Calculations on Ti8CuPdZn2 (I4/mmm) with GGA-PBEsol yield a calculated bandgap energy of 0.00 eV.
With r2SCAN-L, we obtain for Au1 Cu9 Ni2 (No. 123) a heat of formation of 0.00 eV per atom.
With evGW@r2SCAN, we obtain for 2H-strontium nickelate (pressure: 6 GPa) a calculated direct gap Eg,dir of 4.151 eV and a median optical transition energy of 6.489 eV.
Calculations on Ga1 In1 N1 Sb1 (No. 47) with LDA (VWN) yield a density of electronic states g(E) within roughly 0.2 eV on either side of the Fermi level of 0.566 states/eV per atom and an average electron speed at the Fermi level of 6.370 10⁵ m/s.
With r²SCAN, we obtain for Mg2 Pb1 Se1 Te2 (No. 8) an average distance from the Mg site to its 4 nearest neighbors of 2.717 Å.
With rSCAN, we obtain for V2MoAl (P42/mmc) (-0.5% uniaxial strain along [110]) a density of electronic states g(E) within roughly 0.2 eV on either side of the Fermi level of 1.365 states/eV per atom.
With r2SCAN+rVV10, we obtain for Ca2 O4 V1 (No. 55) (spin-unpolarized) a calculated bandgap energy of 0.00 eV.
With HSE12s, we obtain for Co5PtPdNi3 (Amm2) a calculated bandgap energy of 0.00 eV.
Calculations on a sheet of CoCrS2Br2 (-1% uniaxial strain along a shortest lattice vector) with HSE yield an ionization potential of 6.64 eV.
Calculations on N3 O1 S1 Ti4 (No. 8) (+1.6% (001) biaxial strain) with PET-OMat-S (machine-learned potential) yield an elastic strain energy of 6.649 meV per atom and a mean in-plane stress σ∥ (positive = tensile) of 5.325 GPa.
With HLE17, we obtain for As1 Cs3 Cu1 Rb2 Sb1 (No. 160) a calculated direct gap Eg,dir of 1.620 eV.
With v2-sregTM, we obtain for MnB4 (manganese tetraboride) (No. 71) (+2.4% (100) biaxial strain) a density of electronic states g(E) within roughly 0.2 eV on either side of the Fermi level of 0.123 states/eV per atom, a degree of spin polarisation around EF of -15.66 % and a maximum site-projected spin moment of 0.625 μ_B.